Computed values

Cu2TiAl (#225) / r²SCAN / modulus of elasticity in shear 67 GPa / elastic modulus (E) 175 GPa
LuHgIn (#186), (0001) surface plane / r²SCAN / γ_surf 1.07 J/m^2
KCr(SO4)2 (C2/m) / r2SCAN+U / frequency of the most intense IR-active mode 998 cm^-1 / IR intensity of the strongest mode 3023 km/mol per formula unit / ΣI_IR/V (all modes) 57.00 km/mol per Å³ / relative contribution of the strongest band to the total infrared intensity 33 % / maximum zone-center phonon frequency without the nonanalytic correction 1289 cm^-1
FeZn3 (#221) / r²SCAN / bulk modulus B0 120 GPa
RaCaF4 (#36) / r2SCAN, of the electrons alone, at long wavelengths / birefringence 0.022 / optical index n 1.496
Ti4CuO2 (#166), (10-17) surface plane / r²SCAN / γ_surf 1.52 J/m^2
Cu2MgSnTe4 (I-42m) / derived from AMSET without the carriers' screening of phonons (r2SCAN's bands fitted to HSE06's, with spin-orbit coupling), and from the phonons' Boltzmann equation (r2SCAN+rVV10) / peak p-type ZT at 900 K with the lattice thermal conductivity scaled from 300 K 1.228
In3SbTe2 (Immm) / r2SCAN+rVV10, for the best-conducting or the mean polarisation (remark: above a zero of ε1 at 1.39 eV that is too damped to count) / energy of the first plasmon for the polarisation of highest conductivity or averaged over polarisations 14.10 eV
NdPtGe (I41md) / r²SCAN / E_f -1.17 eV atom⁻¹
BaPb2Bi2 (#139), (110) surface plane / r2SCAN+rVV10 / vacuum work function 3.49 eV
Y4CuTe3 (Cmmm) / r²SCAN / ρ 5.91 g cm⁻³ / energy relative to the most stable decomposition products 50 meV per atom / atomisation energy per atom 4.61 eV atom⁻¹ / D(EF) 0.73 per eV per atom
V4O9 (#62), (100) surface plane / r²SCAN / γ_surf 0.37 J/m^2
Na7BiO6 (#146) / r2SCANh / optical dielectric constant 3.04 / minimum optical phonon frequency at q = 0 83 cm^-1 / highest phonon frequency at Γ with the non-analytical term correction 574 cm^-1
SrSn2O3 (#62), temperature: 300, mass of: Sr, mass: 40.1 / Boltzmann equation in r2SCAN, with Sr's mass set to 40.1 / Tr(κph)/3 at room temperature from the phonon Boltzmann equation at the r2SCAN level, with one atomic species assigned a different mass 3.53 W/mK / phonon thermal conductivity κph in the highest-κ direction at room temperature, from the Boltzmann equation with r2SCAN and a modified mass for one element 6.20 W/mK / r2SCAN BTE phonon thermal conductivity κph in the direction of poorest heat conduction at room temperature, with one element assigned a different mass 1.96 W/mK / r2SCAN-BTE phonon thermal conductivity anisotropy factor (highest/lowest direction) at room temperature after changing the atomic mass of one element 3.16 / mean phonon thermal conductivity of the isotopically pure crystal at room temperature from the Boltzmann transport equation in r2SCAN, with the mass of one element altered 3.58 W/mK / mean relative phonon linewidth at room temperature (BTE, r2SCAN, one element's mass changed) 3.37 %
LiLa3Se4 (Cmmm) / r2SCAN+rVV10 / magnetic moment 0.00 μB/atom
Ge2AsTe4 (#12), (40-1) surface plane / r2SCAN+rVV10 / vacuum work function 4.74 eV
ZnVO(SeO3)2 (P21/c) / r2SCAN+U / ρ 4.13 g cm⁻³ / energy relative to the most stable decomposition products -7 meV per atom; vs experimental value: ZnVO(SeO3)2 (monoclinic): density = 4.131 g/cm³ (X-ray density)
Ba2PtIn3 (#8) / GGA-PBEsol / ρ 7.82 g cm⁻³ / energy relative to the most stable decomposition products 45 meV per atom / D(EF) 0.38 per eV per atom
Nb4SiTe4 (#55) / GGA-PBEsol / bulk modulus B0 25 GPa
EuF2 (#225), temperature: 300 / HSE / four-phonon scattering fraction for heat-carrying phonons at room temperature (BTE, HSE06) 8.9 % / phonon mean-free-path at a normalised accumulated thermal conductivity of 0.5 at room temperature (Peierls–Boltzmann equation, HSE06) 21.4 nm
Ca4Cu (#12) / r²SCAN / E_f -0.05 eV atom⁻¹
Sr7Tl3N2 (#65) / r²SCAN / calculated band-gap energy 0.00 eV
Sc2GeO2 (#139) / r2SCAN+rVV10 / polarization-dependent reflectance difference (633 nm) 60 points
Li5YS4 (#71) / r2SCAN+rVV10 / magnetic moment 0.00 μB/atom